A surface Hf atom (bonded to 4 O and 2 F, and to N of the adsorbate; 0.9 Å below the adsorbate-free surface's top heavy atom; one of 2 alike) beside intact adsorbed Hf(NMe2)4 on fluorinated monoclinic HfO2(001), with 7.6 bridging F per nm² (coverage 0.95 per nm²) was studied in HSE06 ΔSCF on r²SCAN+rVV10 geometries (remark: its lab check passed, but had no case like this; one of several forms of this termination; the surface is metastable, as it has a lower form; less sure for a transition metal in a compound), where its Hf 4f7/2 BE shift from the substrate signal equals -0.06 eV.